{"formula": "Nb4VMn5", "sg": "P4/mmm", "xc": "DFT (r2SCAN)", "hull distance [meV atom⁻¹]": 76}
{"formula": "Rh2CoGa", "sg": "Fm-3m", "xc": "DFT (r2SCAN)", "hull distance [meV atom⁻¹]": 8, "total DOS at the Fermi energy [per eV per atom]": 0.42, "γ_bare [mJ/(mol K²)]": 3.96}
{"formula": "Ti3Mn2In", "sg": "P4/mmm", "xc": "DFT (r2SCAN)", "hull distance [meV atom⁻¹]": 46}
{"formula": "Sm6IrBr10", "sg": "P-1", "xc": "r2SCAN+rVV10", "remark": "4f levels left out", "hull distance [meV atom⁻¹]": 0.0, "D_calc [g/cm3]": 5.71, "net moment of the non-4f electrons [μB per formula unit]": 0.00, "E_form (SOC) [eV atom⁻¹]": -1.872}
{"formula": "AcCoPuO6", "sg": "C2", "xc": "r2SCAN+U", "hull distance [meV atom⁻¹]": 61, "D_calc [g/cm3]": 7.69, "E_form (SOC) [eV atom⁻¹]": -2.702}
{"formula": "KLiBiF6", "sg": "P-31c", "xc": "DFT (r2SCAN)", "hull distance [meV atom⁻¹]": 96, "cohesive energy (E_coh) [eV atom⁻¹]": 3.72, "D_calc [g/cm3]": 4.05, "E_form (SOC) [eV atom⁻¹]": -2.550}
{"formula": "Sc4Bi3", "sg": "I-43d", "xc": "r2SCAN+rVV10", "hull distance [meV atom⁻¹]": 17}
{"formula": "LaIn6Bi", "sg": "Cmmm", "xc": "DFT (r2SCAN)", "hull distance [meV atom⁻¹]": 119}
{"formula": "Sm6Co2In", "sg": "Immm", "xc": "DFT (r2SCAN)", "hull distance [meV atom⁻¹]": 23}
{"formula": "Ra2AmTaO6", "sg": "R-3", "xc": "DFT (r2SCAN)", "hull distance [meV atom⁻¹]": 0.0, "cohesive energy (E_coh) [eV atom⁻¹]": 6.22, "D_calc [g/cm3]": 9.93, "E_form (SOC) [eV atom⁻¹]": -3.218}
{"formula": "TaNb3S6", "sg": "P6322", "xc": "DFT (r2SCAN)", "hull distance [meV atom⁻¹]": 41}
{"formula": "C14 SmOs2", "xc": "DFT (r2SCAN)", "hull distance [meV atom⁻¹]": 0.0, "E_form (SOC) [eV atom⁻¹]": -0.272}